{"formula": "CuCl(110)", "case": "reaction Cu(CO)* + CO(g) → Cu(CO)2* at a top Cu atom (originally bonded to 3 Cl), 1.60 nm² cell", "xc": "RPBE//r2SCAN+rVV10", "remark": "not checked against measurements; a state may be metastable; the whole slab distorted, so it may not be the real surface", "reaction energy of the ligand's uptake [eV]": -0.08}
{"formula": "Ru(0001), with a full layer of H in fcc hollows", "case": "S atom (bonded to 2 O, and to 2 Ru of the surface) of intact adsorbed SO2, coverage 0.99 per nm²", "xc": "r2SCAN+rVV10", "remark": "a bond of the surface opens", "shortest bond length S-O [Å]": 1.45, "longest bond length S-O [Å]": 1.51, "shortest bond length S-Ru (to the surface) [Å]": 2.29, "longest bond length S-Ru (to the surface) [Å]": 2.30, "height above the adsorbate-free surface's top heavy atom [Å]": 1.9}
{"formula": "(101) surface of α-cristobalite SiO2 with 4.9 Q³ silanols/nm²", "case": "band of the N-C stretch of CH3 bonded to N (mixed with the C-C stretch of CH3 bonded to C; one mode per cell) at the reacting site before the step O-Hf(NEtMe)(OH)2* + H2O → O-Hf(OH)3* + HNEtMe (earlier: Hf(NEtMe)4 binds at O-H and loses NEtMe as HNEtMe, then H2O replaces the grafted group's NEtMe with OH, releasing HNEtMe (twice)), 1.6 nm² cell", "xc": "rev-vdW-DF2", "remark": "such values missed their lab check in r2SCAN+rVV10", "harmonic wavenumber [cm-1]": 969}
{"formula": "GaN(10-10) with OH singly capping each uppermost Ga and H singly capping each uppermost N, 1.0 OH per nm² of which are substituted by Cl", "case": "0.99 nm² cell", "xc": "HSE06//r2SCAN+rVV10", "highest occupied level of the slab's upper half (relative to vacuum) [eV]": -7.36, "lowest unoccupied level of the slab's upper half (relative to vacuum) [eV]": -3.53}
{"formula": "a-In-Zn-O (cation ratio In:Zn = 1:2)", "case": "O atom (bonded to 3 In and 1 Zn; 3.20 Å from the defect) at an O vacancy with one H 2.5 Å away (charge -1; as H on metal; the missing O was bonded to 1 In and 3 Zn; the metals nearest to the vacant site are In at 1.6 Å, Zn at 1.8 Å, Zn at 1.8 Å, Zn at 2.1 Å and In at 3.4 Å)", "xc": "r2SCAN", "remark": "not checked against measurements; a learned potential made the glass; it may ionize in a larger cell; metals trap two of the electrons, and in HSE06 such forms are almost never as stable as charge +1; without the cell's charged background, about 0.2 eV higher per unit of positive charge; with the core hole its sign may differ", "initial-state O 1s binding-energy shift (relative to its element's mean in the defect-free film) [eV]": -0.05, "initial-state O 1s binding-energy shift (relative to the same atom without the defect) [eV]": -0.28}
{"formula": "reaction HfCl4(g) + 3 SiH3CH3(g) → HfSi(s) + 2 SiCl2(g) + 3 H2(g) + 3 CH4(g), per HfCl4 consumed", "xc": "r2SCAN+rVV10//rev-vdW-DF2", "remark": "this method missed its lab check, putting depositions too far uphill", "electronic reaction energy [eV]": 3.30, "reaction free energy with each gas at 1 bar (200 °C) [eV]": 1.08, "reaction free energy with each gas at 1 bar (300 °C) [eV]": 0.63, "reaction free energy with each gas at 1 bar (400 °C) [eV]": 0.18}
{"formula": "a-In-Ga-O (cation ratio In:Ga = 1:5)", "case": "O atom (bonded to 1 In and 2 Ga; 2.58 Å from the defect) at an O vacancy holding one H (charge +1; as H on metal; the missing O was bonded to 1 In and 2 Ga; nearest metals Ga at 1.8 Å, In at 2.3 Å, Ga at 3.0 Å, Ga at 3.6 Å and Ga at 3.7 Å)", "xc": "r2SCAN", "remark": "such values missed their lab check; a learned potential made the glass; includes a lasting rearrangement of the glass", "quadrupole coupling C_Q of ¹⁷O [MHz]": 2.41, "field-gradient asymmetry η": 0.78}
{"formula": "B4 ZnO", "case": "Br atom occupying an O lattice site (BrO), in its lowest form at each charge", "xc": "DD-r2SCAN", "remark": "not checked against measurements", "lowest principal value of the elastic dipole (positive if it expands the crystal) (charge +1, Fermi level at the valence band top) [eV]": 16.5, "middle principal value of the elastic dipole (positive if it expands the crystal) (charge +1, Fermi level at the valence band top) [eV]": 17.5, "highest principal value of the elastic dipole (positive if it expands the crystal) (charge +1, Fermi level at the valence band top) [eV]": 17.5}
{"formula": "conversion of surface-bound cyclo[CH2CH2CH2CH2CH2] to surface-bound cyclo[CH2CH2CH2CH2CH] and one hydrogen adatom on the scandium/silicon-terminated (010) face of ScSi (cell edges c < a < b)", "xc": "rev-vdW-DF2", "remark": "this method missed its lab check", "activation barrier from the adsorbed reactant [eV]": 1.06, "energy of the transition state relative to the gas-phase reactant [eV]": 0.49}
{"formula": "NbB2", "sg": "No. 191", "case": "Ti diffusing by the vacancy mechanism, on Nb's site, paired with a vacancy of Nb", "xc": "optB86b-vdW on r2SCAN geometries", "remark": "not checked against measurements", "solute-vacancy binding energy (positive if they attract) [eV]": 0.00}
{"formula": "sinoite (Si2N2O)", "case": "Co atom occupying a Si lattice site (CoSi), charge -2, spin 3/2, about C1 symmetry, nucleus: Si with 1 O at 1.56 Å and 3 N at 1.74 to 1.75 Å, 3.13 Å from the atom with the most spin", "xc": "r2SCAN on HSE06 geometries", "net spin on the atom (in its Voronoi cell) [electrons]": 0.009}
{"formula": "4H-SiC", "sg": "P63mc", "case": "As on Si's site next to interstitial C, in its lowest form at each charge", "xc": "DD-r2SCAN", "remark": "not checked against measurements", "lowest principal value of the elastic dipole (positive if it expands the crystal) (charge 0) [eV]": 8.8, "middle principal value of the elastic dipole (positive if it expands the crystal) (charge 0) [eV]": 12.3, "highest principal value of the elastic dipole (positive if it expands the crystal) (charge 0) [eV]": 39.8}
{"formula": "cubic Y2O3", "sg": "Ia-3", "case": "Hf on Y's site next to a vacancy of O, in its lowest form at each charge", "xc": "r2SCAN", "remark": "not checked against measurements", "transition level above valence band (+1/0) [eV]": 4.23, "pressure coefficient of the transition level's height above the valence band (+1/0) [meV/GPa]": 10, "pressure coefficient of the transition level's depth below the conduction band (+1/0) [meV/GPa]": 17}
{"formula": "InAs", "sg": "No. 216", "case": "under a constant hydrostatic tension of 2 GPa, in tension along [111], other stresses relaxed, stress and strain counted from the hydrostatic state", "xc": "RPBE", "true tensile stress (at 12.5% tensile strain) [GPa]": 5.05, "true tensile stress (at 13.8% tensile strain) [GPa]": 4.90, "true tensile stress (at 15% tensile strain) [GPa]": 4.61}
{"formula": "amorphous multicomponent oxide with In, Ga and Zn cations in a mole ratio of 2:3:1", "case": "O atom (bonded to 1 In, 1 Ga and 1 Zn; 3.64 Å from the defect) at an O vacancy (charge 0; the missing O was bonded to 2 In, 1 Ga and 1 Zn; nearest metals In at 1.9 Å, Ga at 2.2 Å, Zn at 2.4 Å, In at 2.8 Å and Ga at 3.5 Å)", "xc": "HSE06 on r2SCAN geometries", "remark": "such values missed their lab check; a learned potential made the glass", "quadrupole coupling C_Q of ¹⁷O [MHz]": 3.71}
{"formula": "monoclinic HfO2", "sg": "No. 14", "case": "S-Zr pair (SO–ZrHf), charge -1, spin 1/2, on the O site with 3 Hf at a mean 2.08 Å, about C1 symmetry, nucleus: Zr with 6 O at 2.18 to 2.28 Å and 1 S at 2.40 Å, part of the defect and with the most spin", "xc": "r2SCAN on HSE06 geometries", "net spin on the atom (in its Voronoi cell) [electrons]": 0.431}
{"formula": "OH⁻-induced Si–N bond scission at the SiF2-NH unit of the silicon nitride model ring SiF2NH(SiH2NH)3 in water", "case": "3 further explicit waters, etchant at 1 mol/L, associative path", "xc": "LC-ωPBE-D3(BJ)/SMD//B3LYP-D4", "remark": "this method missed its lab check", "Gibbs energy of the product complex relative to the separated reactants (25 °C) [kJ/mol]": -61.6}
{"formula": "amorphous In-Ga-Zn oxide (In:Ga:Zn = 3:1:1)", "case": "O atom (bonded to 1 In, 1 Ga and 1 Zn; to 2 In, 1 Ga and 1 Zn without the defect; 2.61 Å from the defect) at an O vacancy holding one H (charge -1; as H on metal; the missing O was bonded to 2 In and 2 Zn; nearest metals Zn at 1.7 Å, Zn at 1.9 Å, In at 2.4 Å, Zn at 2.5 Å and Ga at 3.2 Å)", "xc": "r2SCAN", "remark": "not checked against measurements; a learned potential made the glass; it may ionize in a larger cell; metals trap two of the electrons, and in HSE06 such forms are almost never as stable as charge +1; includes a lasting rearrangement of the glass; without the cell's charged background, about 0.2 eV higher per unit of positive charge; with the core hole its sign may differ", "initial-state O 1s binding-energy shift (relative to its element's mean in the defect-free film) [eV]": 0.17, "initial-state O 1s binding-energy shift (relative to the same atom without the defect) [eV]": 0.04}
{"formula": "cubic In2O3", "case": "Mg-Ti pair (MgIn–TiIn), charge +1, spin 1/2, on the In site with 6 O at a mean 2.18 Å and the In site with 6 O at a mean 2.19 Å, about C1 symmetry, nucleus: Ti with 6 O at 1.93 to 2.06 Å, part of the defect, 1.93 Å from the atom with the most spin", "xc": "PBEsol on HSE06 geometries", "remark": "not checked against measurements; a lower, rearranged state exists", "quadrupole coupling eQVzz/h of ⁴⁷Ti [MHz]": -16.0}
{"formula": "adsorbate-free W(110) surface", "case": "ordered monolayer of the carboxylic acid C7HF5O2 (R-COOH → RCOO* + ½ H2, R = pentafluorophenyl), 3.54 molecules per nm², 2 per cell", "xc": "rev-vdW-DF2", "remark": "this kind of calculation missed its lab check; such changes were mostly too negative; a carboxylate has bent over, and binds through its carbon too", "change in work function on coating [eV]": -0.07}
{"formula": "[WOCl2(OH)2(H2O)]⁻ + H⁺ + e⁻ ⇌ [WCl2(OH)3(H2O)]⁻ couple in water", "xc": "ωB97M-V/C-PCM//B3LYP-D4 with no outer waters", "remark": "the same calculation in ωB97M-V/SMD missed its lab check", "standard reduction potential vs SHE [V]": -0.60}
{"formula": "polar orthorhombic (Pca21) ZrO2 with Sc on 6.25% of the cation sites and H on 3.12% of the anion sites", "case": "stress-free, one quasi-random Zr30Sc2O62H2 cell, lowest unconstrained path found for polarization reversal in 32 formula units", "xc": "HSE06 on r2SCAN+rVV10 geometries", "remark": "not checked against measurements; its saddle is one of uniform reversal", "switching barrier [meV per formula unit]": 39.4}
{"formula": "isolated slab with 6 metal-atom layers built from bulk P21/c ZrO2 in the (-111) orientation", "case": "with 2 H2O taken up on each face, doped with 1 Al for Zr and 1 interstitial H per 44 Å² cell, dopants in the middle layers", "xc": "LDA on r2SCAN+rVV10 geometries", "remark": "not checked against measurements", "solution energy (taking up corundum and H2O and giving off monoclinic ZrO2) [eV per Al]": 0.923}
{"formula": "Co", "sg": "Fm-3m", "case": "in shear on (111) along [-1-12], other stresses relaxed", "xc": "PBEsol", "distance between the Co-Co neighbours that the load stretches most (at 0% shear strain) [Å]": 2.452, "distance between the Co-Co neighbours that the load stretches most (at 1.4% shear strain) [Å]": 2.460, "distance between the Co-Co neighbours that the load stretches most (at 3.5% shear strain) [Å]": 2.472, "distance between the Co-Co neighbours that the load stretches most (at 7% shear strain) [Å]": 2.496, "distance between the Co-Co neighbours that the load stretches most (at 10.5% shear strain) [Å]": 2.525, "distance between the Co-Co neighbours that the load stretches most (at 14% shear strain) [Å]": 2.558}
{"formula": "Ni2Al3", "sg": "No. 164", "case": "Ir diffusing by the vacancy mechanism, on Ni's site, paired with a vacancy of Ni, rich limits set by the pure elements or spontaneous vacancies, ignoring other compounds", "xc": "PBEsol on r2SCAN geometries", "remark": "the same calculation in r2SCAN missed its lab check; diffusion in real samples may be far faster", "activation energy of diffusion with equilibrium vacancies (Ni-rich) [eV]": 5.02, "activation energy of diffusion with equilibrium vacancies (Al-rich) [eV]": 3.46}
{"formula": "amorphous multicomponent oxide with In, Ga and Zn cations in a mole ratio of 3:2:1", "case": "O atom (neighbours Ga at 1.84 Å (which has 4 O), In at 2.11 Å (6 O), In at 2.14 Å (5 O); 2.73 Å from the defect) at an O vacancy (charge 0; the missing O was bonded to 1 In and 2 Ga; nearest metals In at 1.7 Å, Ga at 1.8 Å, Ga at 2.6 Å, Ga at 3.1 Å and In at 3.8 Å)", "xc": "HSE06 ΔSCF on r2SCAN geometries", "remark": "not checked against measurements; a learned potential made the glass", "core-level O 1s binding-energy shift (relative to its element's mean in the defect-free film) [eV]": 0.03}
{"formula": "NiSi2", "sg": "No. 225", "case": "interstitial Cu (Cu(i)) diffusion", "xc": "r2SCAN", "Bader charge of Cu (in the lowest state) [e]": 0.13, "magnetic moment of Cu (in the lowest state) [μB]": 0, "relaxation volume (in the lowest state) [Å³]": 10.9, "shortest Cu-Si distance (in the lowest state) [Å]": 2.44, "shortest Cu-Ni distance (in the lowest state) [Å]": 2.69}
{"formula": "interstitial hydrogen in amorphous indium tin zinc oxide (In:Sn:Zn = 1:1:1)", "case": "150-atom sample no. 4, Fermi level at the conduction band minimum, against ½H2", "xc": "HISS", "remark": "a learned potential made the glass; the activation energy is too high, to judge by measurements on In-Ga-Zn oxides", "lowest formation energy plus long-range migration barrier (charge +1) [eV]": 0.22}
{"formula": "bare monoclinic WO3(001)", "case": "etch step Br2(g) → Br (on 1 O) + Br (on 1 W) (Br2 breaking its Br-Br bond), 1.08 nm² cell", "xc": "r2SCAN+rVV10", "remark": "not checked against measurements", "adsorption energy before reaction (negative if bound) [eV]": -0.60, "reaction energy (from the separated reactants to the product) [eV]": 0.61}
{"formula": "solid Fe(C8H7)(C5H5) (C8H7 has SMILES CC#Cc1ccc[cH-]1)", "case": "molecular crystal, space group P-1, 4 formula units per primitive cell", "xc": "rev-vdW-DF2", "density [g/cm³]": 1.525, "lowest optical phonon wavenumber at Γ [cm-1]": 23}
{"formula": "the gas-phase dissociative electron attachment e⁻ + Cr(CO)4(CNMe) → Cr(CO)3(CNMe)⁻ + CO", "case": "CNMe: methyl isocyanide", "xc": "PBE0-D3(BJ)//ωB97X-D3(BJ)", "remark": "not checked against measurements", "thermochemical threshold energy at 0 K [eV]": 0.39}
{"formula": "Ta(NMe2)5 adsorbed on bare TiN(111), ending in Ti", "case": "coverage 0.68 per nm², intact", "xc": "r2SCAN+rVV10", "remark": "the slab's magnetism is unchecked; the slab's magnetism is probably much exaggerated; at best metastable, as a reacted form is lower in r2SCAN+rVV10", "shortest bond from adsorbate H to surface Ti [Å]": 2.19, "largest change in C-H bond length on adsorption [Å]": 0.036, "largest change in Ta-N bond length on adsorption [Å]": 0.033, "largest change in C-N bond length on adsorption [Å]": -0.014}